First-principles data

When Sr$_3$TiO$_5$ (#123) is calculated with r²SCAN, the volume per atom is 14.6 A^3/atom. When Mn$_3$B$_{10}$ (#12) (non-spin-polarized) is calculated with r²SCAN, the formation energy is -0.22 eV atom⁻¹. When ZrPdP (#194) is calculated with r²SCAN, the volume per atom is 16.8 A^3/atom. When ScRh$_3$B (#6) is calculated with r²SCAN, the density ρ is 8.46 g cm⁻³, the energy relative to competing phases is 82 meV atom⁻¹, the cohesive energy of the solid is 6.03 eV atom⁻¹ and the total DOS at the Fermi energy is 0.68 per eV per atom. We ran r²SCAN on MgPt$_2$In (#139) and found that its G is 65 GPa and its elastic modulus (E) is 172 GPa. When ZrCu$_2$ (#139) is calculated with r²SCAN, the density ρ is 7.93 g cm⁻³, the cohesive energy of the solid is 4.61 eV atom⁻¹ and the total DOS at the Fermi energy is 0.37 per eV per atom. We ran r²SCAN on CoCrGe$_2$O$_6$(OH)$_2$ (#1) and found that its density ρ is 5.59 g cm⁻³, its energy relative to competing phases is 48 meV atom⁻¹ and its cohesive energy of the solid is 4.74 eV atom⁻¹. When LiTlO$_2$ (#156) is calculated with r²SCAN, the formation energy is -1.13 eV atom⁻¹. When BaIr$_2$Ge$_2$ (#139) (non-spin-polarized) is calculated with r²SCAN, the formation energy is -0.70 eV atom⁻¹. When TlAl$_2$AsO$_6$ (#147) is calculated with r²SCAN+rVV10, the bulk modulus B is 55 GPa. When Ca$_2$ZrBe$_4$Si$_2$ (#164) (non-spin-polarized) is calculated with r²SCAN, the formation energy is -0.24 eV atom⁻¹. We ran r²SCAN on K$_2$CaCuF$_6$ (#123) and found that its formation energy is -3.02 eV atom⁻¹.